First-principles data

TASK gives Rb2AuBi (Cmcm) a me* of 0.55 m_e.

DFT-PBEsol gives tetragonal Zn2GeSiAs4 (I-4) (remark: doubtful) a me* of 0.05 m_e.

DFT-HSE06 gives trigonal Ca3Li2Zn2P4 (P-3m1) a me* of 0.21 m_e.

mTASK predicts that monoclinic SnPt2S2Se4 (C2) (remark: doubtful) has a me* of 0.74 m_e.

DFT-r2SCAN predicts that K2AgCuTe2 (P-6m2) has a me* of 0.12 m_e.

PBEsol+D3(BJ) gives trigonal Mg2Al2S2Se3 (P-3m1) a me* of 0.36 m_e.

DFT-PBEsol predicts that rhombohedral Ba2HgO3 (R-3m) (remark: doubtful: two programs disagree under PBEsol) has a me* of 0.95 m_e.

DFT-r2SCAN gives K2CaGe2S4 (C2/m) a me* of 0.39 m_e.

DFT-r2SCAN gives tetragonal CdZn2S3 (I-4m2) (ε_biax = +2.25% in the (001) plane) a me* of 0.18 m_e.

rVV10 gives monoclinic ScAs3Se4Te2 (Cm) (remark: doubtful: the gap is so narrow that the bands may be inverted) a me* of 0.26 m_e.

DFT (LDA) gives trigonal Pb2CdS3 (P-3m1) (remark: doubtful) a me* of 0.24 m_e.

mBJ gives monoclinic SrCaPb2TeSe3 (Pm) a me* of 0.30 m_e.